At the r2SCAN meta-GGA level, an interstitial O2 molecule in amorphous In-Ga oxide (In:Ga = 1:5) (charge 0, as a triplet O2 molecule, with O bonded to no metal, and O bonded to no metal) (remark: a learned potential made the glass) shows an O–O bond distance of 1.214 Å, an ω_max of the defect (harmonic, host fixed) of 1535 cm^-1 and an avg. Bader charge per atom of that O of -0.05 e.